Q: What does r2SCAN+rVV10 give for a surface O atom (bonded to Ti, and to Ta of the adsorbate; accepting an H bond from O; 0.1 Å above the adsorbate-free surface's top heavy atom) beside the adsorbed product of the step O-H* + Ta(NMe2)5 → O-Ta(NMe2)4* + HNMe2 on hydroxylated anatase TiO2(001), with 4.7 terminal OH per nm² (coverage 0.78 per nm²) (remark: the real surface's full reconstruction is left out; the product may have lower forms)?
A: The bond length O-Ti is 1.79 Å, the bond length O-Ta (to the adsorbate) is 2.10 Å and the hydrogen-bond length from H to its acceptor (accepted from O) is 1.63 Å.